Computed values

[revPBE] YSc2N3 (space group P-3m1): K0 = 172 GPa
[PBEsol] fcc Ru: K0 = 343 GPa; vs experiment: Ru (hcp, P63/mmc): bulk modulus = 320.8 GPa
[MACE-MPA-0 (machine-learned potential)] Lu2SSe2 (space group P-6m2, No. 187): K0 = 61 GPa
[MACE-MPA-0 (machine-learned potential)] Al3Ag2La (space group P6/mmm, No. 191): K0 = 84 GPa
[PET-OMat-S (machine-learned potential)] MgPbSeTe (space group R3m, No. 160): K0 = 44 GPa
[MACE-MPA-0 (machine-learned potential)] NbTi3O8 (space group Pmm2): K0 = 98 GPa
[LDA] AlGa2N3 (space group I-4m2, No. 119): K0 = 200 GPa
[PBEsol] sudburyite (PdSb) (space group P63/mmc), started as P63/mmc: K0 = 122 GPa